{"compound": "adsorbed HBr on clean anatase-TiO2(101)", "system": "not dissociated, surface concentration 0.86E14 cm-2", "method": "ωB97M-V//r2SCAN+rVV10", "remark": "not checked against measurements; at best metastable, as a reacted form is lower in r2SCAN+rVV10", "adsorption energy (negative if bound) [eV]": -0.43}
{"compound": "amorphous indium-gallium oxide (1:5 In:Ga)", "system": "13 O atoms (those within 4 Å of the defect) at an O vacancy (charge +2; the missing O was bonded to 2 In and 2 Ga; nearest metals Ga at 2.0 Å, In at 2.4 Å, In at 3.0 Å, Ga at 3.1 Å and In at 3.3 Å)", "method": "r2SCAN", "remark": "not checked against measurements; a learned potential made the glass; includes a lasting rearrangement of the glass; without the cell's charged background, about 0.2 eV higher per unit of positive charge", "mean initial-state O 1s binding-energy shift (relative to the same atoms without the defect) [eV]": 0.27}
{"compound": "Nb", "space_group": "Im-3m", "system": "freestanding 2.99-nm-thick (100)-oriented thin film, number of atomic layers: 18, T: 300 K, transport axis: [011]", "method": "PBEsol + non-self-consistent spin-orbit coupling on rescaled r2SCAN geometries", "remark": "not checked against measurements", "ballistic conductance per width (Fermi level shifted by -0.2 eV) [G₀/nm]": 60.0, "ballistic conductance per width (Fermi level shifted by -0.1 eV) [G₀/nm]": 55.1, "ballistic conductance per width (Fermi level shifted by +0.1 eV) [G₀/nm]": 46.2, "ballistic conductance per width (Fermi level shifted by +0.2 eV) [G₀/nm]": 39.8}
{"compound": "Lu3Ni7B2", "space_group": "P6_3/mmc", "system": "structure optimized with r2SCAN", "method": "r2SCAN with spin–orbit coupling + Boltzmann transport with a constant relaxation time", "remark": "the same calculation in r2SCAN missed its lab check on Hall coefficients for a constant mean free path", "ordinary weak-field Hall coefficient at 295 K (negative if electron-like) (field along a) [×10⁻¹⁰ m³/C]": -3.13, "ordinary weak-field Hall coefficient at 295 K (negative if electron-like) (field along c) [×10⁻¹⁰ m³/C]": -0.705, "ordinary weak-field Hall coefficient at 295 K (negative if electron-like) (averaged over directions) [×10⁻¹⁰ m³/C]": -2.32}
{"compound": "Si", "system": "point defect Be_Si, charge -1, spin 1/2, about C3v symmetry, nucleus: Si with 3 Si at 2.36 Å and 1 Be at 2.37 Å, with the most spin", "method": "HSE06", "remark": "probably depends on the cell's size", "net spin on the atom (in its Voronoi cell) [electrons]": 0.208, "net s spin on the atom (in its PAW sphere) [electrons]": 0.014, "net p spin on the atom (in its PAW sphere) [electrons]": 0.089, "net d spin on the atom (in its PAW sphere) [electrons]": 0.001}
{"compound": "the aqueous equilibrium [Cu(H2O)6]²⁺ + C3H2O4²⁻ ⇌ [Cu(C3H2O4)(H2O)3] + 3 H2O", "system": "ligand, in any protonation state: malonate", "method": "PBE0-D3(BJ)/SMD//B3LYP-D4 with 12 explicit outer waters", "remark": "the same calculation in ωB97M-V/SMD missed its lab check; the method's mean absolute error on like measurements is 2.2 log units", "log10 of the binding constant at 25 °C": 11.7}
{"compound": "homogeneous gas reaction in which Rh(CH2CHCH2)(CO)2 oxidatively adds SiH2Cl2 to afford Rh(CH2CHCH2)(SiH2Cl)Cl(CO)2", "method": "ωB97X-D3(BJ)", "activation entropy at 298 K and 1 bar (from separated reactants, singlet path) [J/(mol K)]": -185.6, "zero-point contribution to the activation enthalpy (from separated reactants, singlet path) [kJ/mol]": 4.3}
{"compound": "amorphous Al2O3 with 7.2 OH per nm²", "system": "reaction OH* + aniline → NHPh* + H2O, 1.11 nm² cell", "method": "rev-vdW-DF2//r2SCAN+rVV10", "remark": "not checked against measurements; one patch of a glass that a learned potential made; the slab has a lower form", "reaction energy (from the separated reactants to the adsorbed products) [eV]": -0.26, "reaction energy (from the separated reactants to the separated products) [eV]": 0.31, "desorption energy of the gaseous product [eV]": 0.57}
{"compound": "SiH2I* dissociation to SiH2* and I* on Mo/Si-terminated t-MoSi2(110)", "method": "harmonic transition-state theory on optB88-vdW//rev-vdW-DF2", "remark": "the same calculation in rev-vdW-DF2 missed its lab check on barriers", "log10 of the forward rate constant in s⁻¹ (200 °C)": 10.4, "log10 of the forward rate constant in s⁻¹ (300 °C)": 10.9, "log10 of the forward rate constant in s⁻¹ (400 °C)": 11.2, "log10 of the backward rate constant in s⁻¹ (300 °C, per site at unit coverages)": 8.1}
{"compound": "gas-phase dissociative ionization e⁻ + Me2C=CH2 → CH3C(CH2)2⁺ + H + 2 e⁻", "system": "parent molecule: isobutene", "method": "PBE0-D3(BJ)//ωB97X-D3(BJ)", "thermochemical threshold energy at 0 K [eV]": 11.54}
{"compound": "Ta(N(CH3)2)(NH2) adsorbed on N-terminated ε-TaN(10-11)", "method": "rev-vdW-DF2", "Ta-H bond length within the adsorbate [Å]": 2.15, "C-H bond length within the adsorbate [Å]": 1.15}
{"compound": "amorphous indium-zinc oxide (1:3 In:Zn)", "system": "Zn atom (bonded to 4 O; 3.05 Å from the defect) at interstitial H (charge -1; as H on metal; nearest metals Zn at 1.7 Å, Zn at 1.8 Å, Zn at 2.5 Å, Zn at 2.6 Å and Zn at 3.0 Å)", "method": "r2SCAN", "remark": "not checked against measurements; a learned potential made the glass; usually not the lowest form at this charge; includes a lasting rearrangement of the glass; without the cell's charged background, about 0.2 eV higher per unit of positive charge; with the core hole its sign may differ", "initial-state Zn 1s binding-energy shift (relative to its element's mean in the defect-free film) [eV]": -0.16, "initial-state Zn 1s binding-energy shift (relative to the same atom without the defect) [eV]": 0.11}
{"compound": "gas-phase reaction WCl5 → WCl4 + Cl", "method": "CCSD(T)//PBE0-D3(BJ)", "remark": "spin-orbit coupling is treated only roughly", "bond dissociation enthalpy at 298 K [kJ/mol]": 259.4}
{"compound": "gas-phase dissociative electron attachment e⁻ + SiI(OMe)3 → SiI(OMe)2 + OCH3⁻", "method": "B2GP-PLYP-D3(BJ)//ωB97X-D3(BJ)", "remark": "not checked against measurements", "thermochemical threshold energy at 0 K [eV]": 3.59}
{"compound": "regular-density glassy SiO2 (structure created by bond switching)", "system": "one CO2 molecule, at rest in the lowest-energy site of one cell, centered 2.97 Å from the nearest atom of the pristine glass, shortest contact C–O 2.98 Å", "method": "r2SCAN+rVV10", "remark": "the glass is a bond-switching model", "Bader charge of the molecule [e]": -0.01, "longest bond length in the molecule [Å]": 1.172, "largest displacement of an atom of the glass [Å]": 0.16, "strain energy of the glass [eV]": 0.01}
{"compound": "AlSb", "system": "point defect Fe_Al", "method": "r2SCAN+rVV10 with HSE06 band edges", "remark": "such peaks were too low in GaN; this method missed its lab check on levels", "emission peak if radiative (electron capture at charge 0) [eV]": 0.88}